DFT results

| crystal | space group | case | theory | remark | isotropic ²⁷Al HFCC [MHz] | axial part b of the aluminum-27 hyperfine interaction (A∥ = A_iso + 2b) [MHz] |
|---|---|---|---|---|---|---|
| α-aluminum oxide | R-3c, rhombohedral | nitrogen–magnesium defect pair (N_O–Mg_Al), charge +1, spin 1/2, about C1 symmetry, nucleus: Al with 5 O at 1.85 to 1.97 Å and 1 N at 1.93 Å, 1.93 Å from the atom with the most spin | hybrid DFT (HSE06) | the isotropic part lacks core polarization | -23.3 | 0.99 |
| wurtzite aluminum nitride | - | sulfur–magnesium defect pair (S_N–Mg_Al), charge +1, spin 1/2, about Cs symmetry, nucleus: Al with 4 N at 1.86 to 1.96 Å, 1.96 Å from the atom with the most spin | hybrid DFT (HSE06) | the isotropic part lacks core polarization | -26.0 | 2.60 |